DFT results

ordered AlTe0.25Se0.25S0.5 (space group #156) by PBE+D3(BJ) => ΔHf -0.64 eV atom⁻¹
YCo4C (yttrium cobalt carbide) (space group #191) by DFT (PBE) => ΔHf -0.16 eV atom⁻¹
KAlTe2 (potassium aluminum telluride) (space group #38) by SevenNet-0 (machine-learned potential) (remark: doubtful: it includes the strain energy of another functional's geometry) => ΔHf -0.53 eV atom⁻¹
In4NPAs2 (space group R3m) by LAK (remark: doubtful: it includes the strain energy of another functional's geometry) => ΔHf -0.21 eV atom⁻¹
intermetallic LiGa2 (space group #191) by SevenNet-0 (machine-learned potential) => ΔHf -0.28 eV atom⁻¹
ordered Sc0.75Al0.25N (space group #166) by DFT (PBEsol) => ΔHf -1.87 eV atom⁻¹
HfMnSi (space group Pnma) by DFT (PBE) => ΔHf -0.68 eV atom⁻¹
tetragonal TiPbO3 (space group #99) by r2SCAN meta-GGA (remark: doubtful: it includes the strain energy of another functional's geometry) => ΔHf -2.52 eV atom⁻¹ [experiment: formation enthalpy = -286.5 kcal/mol (distorted CaTiO3 type, 298 K)]
HfNbGe4 (space group F222) by PET-MAD-S 1.6 (machine-learned potential) => ΔHf -0.38 eV atom⁻¹
SrZnO2 (space group Pnma) by DFT (PBEsol) => ΔHf -2.18 eV atom⁻¹
CdZn3S3Se (space group P3m1) by PET-MAD-S 1.6+D3(BJ) (machine-learned potential) => ΔHf -0.94 eV atom⁻¹
TiNbSi4 (titanium niobium silicide) (space group #38) by DFT (PBEsol) => ΔHf -0.59 eV atom⁻¹